First-principles data

| Crystal | Symmetry | Functional | Result |
|---|---|---|---|
| AlAsGa2Sb2 | C222, No. 21 | PBEsol | G_VRH 33.41 GPa; VRH-averaged elastic modulus E 83.96 GPa; Poisson's ratio (Hill) 0.257; Vickers hardness (empirical model) 5.044 GPa |
| Hf3TiO8 | Immm | PBE0 | G_VRH 111.0 GPa; VRH-averaged elastic modulus E 286.7 GPa; energy of mixing ΔE_mix (reference states: TiO2 and HfO2, both in space group P42/mnm) 22.27 meV atom⁻¹; Poisson's ratio (Hill) 0.291; longitudinal wave speed c_L in a polycrystal 6.778 km/s; transverse elastic wave velocity in the polycrystal 3.679 km/s |
| Rh2In9 | P21/c | PET-OMAD-S (machine-learned potential) | G_VRH 30.03 GPa; VRH-averaged elastic modulus E 79.47 GPa; Poisson's ratio (Hill) 0.323; longitudinal wave speed c_L in a polycrystal 3.631 km/s; transverse elastic wave velocity in the polycrystal 1.855 km/s; θ_D from the mean sound velocity 222.8 K |
| Na2O12Sc2Sn3Ti | R3, No. 146 | MACE-MPA-0 (machine-learned potential) | G_VRH 70.59 GPa; VRH-averaged elastic modulus E 181.2 GPa; elastic stiffness c11 246.9 GPa; elastic stiffness c12 107.3 GPa; elastic stiffness c13 84.12 GPa; elastic stiffness c33 215.9 GPa |
| FrK2Ag3Bi2 | R-3m | PET-MAD-S 1.6 (machine-learned potential) | G_VRH 10.40 GPa; VRH-averaged elastic modulus E 26.22 GPa; elastic stiffness c11 30.12 GPa; elastic stiffness c12 12.13 GPa; elastic stiffness c13 12.55 GPa; elastic stiffness c33 29.87 GPa |
| Fe4CoAl | P4/mmm | PET-OMat-S (machine-learned potential) | G_VRH 79.76 GPa; VRH-averaged elastic modulus E 199.9 GPa; elastic stiffness c11 192.1 GPa; elastic stiffness c12 95.90 GPa; elastic stiffness c13 108.9 GPa; elastic stiffness c33 207.8 GPa |
| Hf4N5 | I4/m, No. 87 | MACE-MPA-0 (machine-learned potential) | G_VRH 123.5 GPa; VRH-averaged elastic modulus E 307.2 GPa; elastic stiffness c11 330.5 GPa; elastic stiffness c12 53.92 GPa; elastic stiffness c13 174.9 GPa; elastic stiffness c33 408.9 GPa |
| Cu2Ni4Pt | P-1, No. 2 | PET-OMat-S (machine-learned potential) | G_VRH 70.93 GPa; VRH-averaged elastic modulus E 189.0 GPa; highest zone-center phonon frequency of the computed cell 249.4 1/cm; energy of mixing ΔE_mix (reference states: PtNi6 and PtCu6, both in space group R-3) 27.92 meV atom⁻¹; Poisson's ratio (Hill) 0.332; longitudinal wave speed c_L in a polycrystal 5.019 km/s |
| Ir2Se2Te4V | Cm, No. 8 | SevenNet-0 (machine-learned potential) | G_VRH 17.03 GPa; VRH-averaged elastic modulus E 46.28 GPa; highest zone-center phonon frequency of the computed cell 208.6 1/cm; energy of mixing ΔE_mix (reference states: VIr2Te6 and VIr2Se6, both in space group C2/m) 12.35 meV atom⁻¹; Poisson's ratio (Hill) 0.359; longitudinal wave speed c_L in a polycrystal 2.997 km/s |
| Ag3SiTe4 | Pmn21, No. 31 | PET-OMAD-S (machine-learned potential) | G_VRH 9.79 GPa; VRH-averaged elastic modulus E 27.45 GPa; Poisson's ratio (Hill) 0.402; longitudinal wave speed c_L in a polycrystal 3.144 km/s; transverse elastic wave velocity in the polycrystal 1.271 km/s; θ_D from the mean sound velocity 138.6 K |
| Al2Ni3 | Fdd2, No. 43 | MACE-MPA-0 (machine-learned potential) | G_VRH 64.60 GPa; VRH-averaged elastic modulus E 170.7 GPa; Poisson's ratio (Hill) 0.321; longitudinal wave speed c_L in a polycrystal 6.158 km/s; transverse elastic wave velocity in the polycrystal 3.160 km/s; θ_D from the mean sound velocity 462.7 K |
| Al2CIn | C2/m, No. 12 | SevenNet-l3i5 (machine-learned potential) | G_VRH 16.54 GPa; VRH-averaged elastic modulus E 46.34 GPa; Poisson's ratio (Hill) 0.401; longitudinal wave speed c_L in a polycrystal 4.819 km/s; transverse elastic wave velocity in the polycrystal 1.959 km/s; θ_D from the mean sound velocity 254.8 K |
| SrCaPtAl | R3m | MACE-MPA-0 (machine-learned potential) | G_VRH 11.64 GPa; VRH-averaged elastic modulus E 30.54 GPa; elastic stiffness c11 54.39 GPa; elastic stiffness c12 30.55 GPa; elastic stiffness c13 15.30 GPa; elastic stiffness c33 30.50 GPa |
| BaBi2CaHg | Cmc21, No. 36 | PBEsol | G_VRH 17.77 GPa; VRH-averaged elastic modulus E 45.17 GPa; Poisson's ratio (Hill) 0.271; longitudinal wave speed c_L in a polycrystal 2.671 km/s; transverse elastic wave velocity in the polycrystal 1.497 km/s; θ_D from the mean sound velocity 154.1 K |
| HfN2Nb | Pbcm, No. 57 | MACE-MPA-0 (machine-learned potential) | G_VRH 165.9 GPa; VRH-averaged elastic modulus E 422.6 GPa; Poisson's ratio (Hill) 0.274; longitudinal wave speed c_L in a polycrystal 6.938 km/s; transverse elastic wave velocity in the polycrystal 3.874 km/s; θ_D from the mean sound velocity 573.2 K |
| ordered ZrIrAl1.5Ga0.5 | Cm, No. 8 | SevenNet-l3i5 (machine-learned potential) | G_VRH 19.68 GPa; VRH-averaged elastic modulus E 56.40 GPa; highest zone-center phonon frequency of the computed cell 353.6 1/cm; energy of mixing ΔE_mix (reference states: ZrIrGa2 and ZrIrAl2, both in space group Cmcm) -10.97 meV atom⁻¹; Poisson's ratio (Hill) 0.433; longitudinal wave speed c_L in a polycrystal 4.364 km/s |
| S4SbSc8Ta | Amm2, No. 38 | PET-MAD-S 1.6 (machine-learned potential) | G_VRH 43.47 GPa; VRH-averaged elastic modulus E 109.7 GPa; highest zone-center phonon frequency of the computed cell 348.2 1/cm; Poisson's ratio (Hill) 0.262; longitudinal wave speed c_L in a polycrystal 5.454 km/s; transverse elastic wave velocity in the polycrystal 3.099 km/s |
| As2Au3La | P-1, No. 2 | PET-OMAD-S (machine-learned potential) | G_VRH 22.07 GPa; VRH-averaged elastic modulus E 60.53 GPa; Poisson's ratio (Hill) 0.371; longitudinal wave speed c_L in a polycrystal 3.044 km/s; transverse elastic wave velocity in the polycrystal 1.378 km/s; θ_D from the mean sound velocity 167.8 K |
| CdInLiSeTe2 | P1, No. 1 | HSE06 | G_VRH 13.77 GPa; VRH-averaged elastic modulus E 35.85 GPa; energy of mixing ΔE_mix (reference states: LiCdInSe3 and LiCdInTe3, both in space group Cm) -6.577 meV atom⁻¹; Poisson's ratio (Hill) 0.301; longitudinal wave speed c_L in a polycrystal 3.113 km/s; transverse elastic wave velocity in the polycrystal 1.660 km/s |
| Ag3Cu | P4/nmm, No. 129 | EAM (force field) | G_VRH 33.18 GPa; VRH-averaged elastic modulus E 90.77 GPa; elastic stiffness c11 167.0 GPa; elastic stiffness c12 71.90 GPa; elastic stiffness c13 105.3 GPa; elastic stiffness c33 131.3 GPa |
| Co4NiPd | Amm2, No. 38 | EAM (force field) | G_VRH 56.35 GPa; VRH-averaged elastic modulus E 152.7 GPa; Poisson's ratio (Hill) 0.354; longitudinal wave speed c_L in a polycrystal 5.161 km/s; transverse elastic wave velocity in the polycrystal 2.450 km/s; θ_D from the mean sound velocity 360.3 K |
| Fe5MnCoNi5 | Cm | MEAM (force field) | G_VRH 67.98 GPa; VRH-averaged elastic modulus E 180.9 GPa; highest zone-center phonon frequency of the computed cell 279.4 1/cm; energy of mixing ΔE_mix (reference states: Fe5Co2Ni5 and Fe5Mn2Ni5, both in space group C2/m) -3.366 meV atom⁻¹; Poisson's ratio (Hill) 0.330; longitudinal wave speed c_L in a polycrystal 5.705 km/s |
| Au4Cu5Ti | C2/m, No. 12 | MACE-MPA-0 (machine-learned potential) | G_VRH 37.73 GPa; VRH-averaged elastic modulus E 103.5 GPa; highest zone-center phonon frequency of the computed cell 217.4 1/cm; energy of mixing ΔE_mix (reference states: TiAu9 and TiCu9, both in space group C2/m) -29.10 meV atom⁻¹; Poisson's ratio (Hill) 0.371; longitudinal wave speed c_L in a polycrystal 3.785 km/s |
| C8Si7Ta | R3m, No. 160 | PET-OMAD-S (machine-learned potential) | G_VRH 111.8 GPa; VRH-averaged elastic modulus E 284.8 GPa; elastic stiffness c11 430.4 GPa; elastic stiffness c12 98.93 GPa; elastic stiffness c13 88.18 GPa; elastic stiffness c33 473.9 GPa |